compound & system & method & remark & segregation energy from a substitutional site in bulk RuAl (negative if bound) (most stable site) [eV] \\
\hline
Ti substituting for Ru at the Σ9 (221)[1-10] symmetric tilt grain boundary in CsCl-type RuAl & 1 solute atom per 0.80 nm² & RPBE & not checked against measurements & -0.89 \\